Simulation summary

Ru$_{3}$RhAl$_{4}$ in Pmmm; r2SCAN+rVV10 (remark: doubtful: it includes the strain energy of another functional's geometry); E$_{form}$: -0.85 eV per atom
A15 V3Ir in Pm-3n, +1.5% shear strain between [001] and [110]; PET-OMat-S (machine-learned potential); lowest zone-centre optic mode frequency (negative when imaginary): 130.2 cm^-1
Na$_{2}$PtI$_{2}$Br$_{4}$ in P$\bar{1}$; r2SCAN+D3(BJ); electron effective mass: 1.24 m0
Ba$_{2}$MgS$_{2}$I$_{2}$ in I4/mmm; PET-OMat-S+D3(BJ) (machine-learned potential) (remark: without LO-TO splitting); highest phonon wavenumber at q = 0 (without LO–TO splitting): 358 cm^-1
Sc2AlGaN4 in R3m; LDA; E$_{form}$: -1.83 eV per atom
BaSr$_{3}$Mg$_{2}$As$_{4}$ in Cm; PBEsol; E$_{form}$: -1.06 eV per atom
MnCr$_{2}$CuN in P4/mmm; MACE-MPA-0 (machine-learned potential) (remark: without LO-TO splitting); highest phonon wavenumber at q = 0 (without LO–TO splitting): 541 cm^-1
ZnZrF$_{6}$ in R$\bar{3}$, ε_[0001] = +0.8%, uniaxial; r2SCAN (remark: without LO-TO splitting); highest phonon wavenumber at q = 0 (without LO–TO splitting): 658 cm^-1